mBEEF predicts that the GeO4V (110) surface (I41md) (4.4 Å film) has an electron affinity χ of 5.48 eV. hybrid DFT (HSE06) gives the (100) surface of Mg2HgZnS4 (I-42m) (8.5 Å film) an electron affinity χ of 3.71 eV. DFT (r2SCAN) predicts that the AuC2Cs (110) surface (P4/mmm) (13.4 Å film) has an electron affinity χ of 2.58 eV. r2SCAN+rVV10 predicts that a nanosheet of palladium phosphide sulfide (PdPS) (Pbcn) (1 layer) has an electron affinity χ of 4.57 eV. DFT (r2SCAN) gives the ordered GaP0.8As0.2 (100) surface (I-4m2) (7.8 Å film) an electron affinity χ of 4.06 eV. DFT (r2SCAN) gives the (010) surface of K2S2O5 (P21/m) (9.2 Å film) an electron affinity χ of 2.33 eV. r2SCAN+D3(BJ)-ATM gives the (010) face of silver(I) selenide (Ag2Se) (Pnma) (7.2 Å film) an electron affinity χ of 4.82 eV. optPBE-vdW predicts that the Al3As2P (100) surface (C2) (17.8 Å film) has an electron affinity χ of 4.50 eV.